r²SCAN+D3(BJ)-ATM run on WGe2 (I4/mmm), V substituting for W, 1 in 9 finished: DOS within ~0.4 eV of EF = 0.254 states/eV per atom
PBEsol run on Ni2GeO4 (Fd-3m), Cl substituting for O, 1 in 32 finished: substitution energy = 3.0 eV
PBEsol+D3(BJ) run on (010)-oriented SrGaBi surface (Pnma), 9.7 Å thick finished: VBM depth below vacuum = 3.7 eV
PBEsol+D3(BJ) run on Ca5GaGe2 (I4/mcm), Sb substituting for Ge, 1 in 8 (remark: doubtful: it includes the strain energy of another functional's geometry) finished: substitution energy = -0.5 eV
PBEsol+DMFT run on Hf6NiSe2 (P-62m) finished: largest long-lived d-shell local moment in the paramagnetic state = 0.081 μB, maximum instantaneous local moment of a d shell = 1.066 μB, quasiparticle mass enhancement = 1.043
r2SCAN run on SrGaSi (P-6m2) finished: DOS within ~0.4 eV of EF = 0.330 states/eV per atom
r2SCAN run on τ-MnAl (P4/mmm), Cd substituting for Al, 1 in 16 finished: DOS within ~0.4 eV of EF = 0.547 states/eV per atom, spin polarization around the Fermi energy = -37.56 %, largest single-site spin moment (m_max) = 3.064 μB
HSE06+D3(BJ) run on PdSnS4 (C2/m), P substituting for S (next to 1 Pd and 2 Sn), 1 in 36 (remark: doubtful) finished: total magnetic moment per cell = 1 μB
PBEsol run on CoRuPt2Ni3 (Imm2) finished: DOS within ~0.4 eV of EF = 1.423 states/eV per atom, spin polarization around the Fermi energy = -32.02 %, largest single-site spin moment (m_max) = 1.793 μB, mixing energy relative to CoPt3Ni3 and CoRu3Ni3 in the Imm2 structure = 6.317 meV/atom
r²SCAN+D3(BJ) run on OsOCl2 (Immm) finished: DOS within ~0.2 eV of EF = 0.217 states/eV per atom, Fermi velocity averaged over the Fermi surface = 8.231 10⁵ m/s
MACE-MPA-0 (machine-learned potential) run on Mg2Zn2Se3Te (Cm) finished: E_form = -0.9 eV/atom
r2SCAN run on (100)-oriented W2Al5 surface (P4/mbm), 13.7 Å thick finished: E_surf = 2.2 J m-2
r²SCAN+D3(BJ) run on InSiS3 (P-31m), 2D slab, number of layers: 1 finished: VBM depth below vacuum = 6.6 eV
PBEsol run on (001)-oriented Ti2TaGe6 surface (C222), 6.7 Å thick finished: E_surf = 1.8 J m-2
N12 run on ZnGaAsS (R3m), In substituting for Ga, 1 in 13 finished: calculated maximum gap around the Fermi energy = 1.012 eV, calculated HOMO-LUMO gap = 1.012 eV
HSE06 run on (100)-oriented Ba2Ag3Se2S2 surface (I4/mmm), 9.5 Å thick finished: calculated E_gap = 0.0 eV